Cu2Te2O5Cl2 (P-4) by r²SCAN => electron effective mass for density of states calculations 15 m0, electron effective density of states (Nc) at 300 K 1.5e+21 per cm³, CB1–CB2 separation within the CBM spin channel 0.03 eV, mh* 15 m0, density of states effective mass of holes 13 m0, valence-band effective DOS at 300 K 1.1e+21 per cm³
Y2O(CN2)2 (C2/c) by r²SCAN => electron effective mass for density of states calculations 5.7 m0, electron effective density of states (Nc) at 300 K 3.4e+20 per cm³, energy distance from the lowest conduction band to the next 0.31 eV, mh* 1.9 m0, density of states effective mass of holes 3.6 m0, valence-band effective DOS at 300 K 1.7e+20 per cm³
SrPdCl6 (R-3m) by r2SCAN+rVV10 => electron effective mass for density of states calculations 2.8 m0, electron effective density of states (Nc) at 300 K 1.2e+20 per cm³, energy distance from the lowest conduction band to the next 0.00 eV, mh* 1.7 m0, density of states effective mass of holes 1.8 m0, valence-band effective DOS at 300 K 6e+19 per cm³
AuOsBr6 (C2/m) by r2SCAN+rVV10 => electron effective mass for density of states calculations 5.3 m0, electron effective density of states (Nc) at 300 K 3e+20 per cm³, CB1–CB2 separation within the CBM spin channel 0.00 eV, mh* 2.4 m0, density of states effective mass of holes 3.6 m0, valence-band effective DOS at 300 K 1.7e+20 per cm³
cubic calcium hexafluorozirconate by r²SCAN => electron effective mass for density of states calculations 13 m0, electron effective density of states (Nc) at 300 K 1.2e+21 per cm³, energy distance from the lowest conduction band to the next 0.00 eV, mh* 5.6 m0, density of states effective mass of holes 21 m0, valence-band effective DOS at 300 K 2.4e+21 per cm³
Fr2CrF5 (P4/mmm) by r2SCAN+U => electron effective mass for density of states calculations 4.9 m0, electron effective density of states (Nc) at 300 K 2.7e+20 per cm³, CB1–CB2 separation within the CBM spin channel 1.05 eV, mh* 15 m0, density of states effective mass of holes 8.5 m0, valence-band effective DOS at 300 K 6.3e+20 per cm³
SrAt2·2H2O (C2/c) by r²SCAN => electron effective mass for density of states calculations 0.23 m0, electron effective density of states (Nc) at 300 K 2.7e+18 per cm³, energy distance from the lowest conduction band to the next 1.52 eV, mh* 0.72 m0, density of states effective mass of holes 1.8 m0, valence-band effective DOS at 300 K 6e+19 per cm³
Rb2ZnSnF6 (Fm-3m) by r²SCAN => electron effective mass for density of states calculations 1.8 m0, electron effective density of states (Nc) at 300 K 6.2e+19 per cm³, energy distance from the lowest conduction band to the next 1.33 eV, mh* 1.1 m0, density of states effective mass of holes 3.3 m0, valence-band effective DOS at 300 K 1.5e+20 per cm³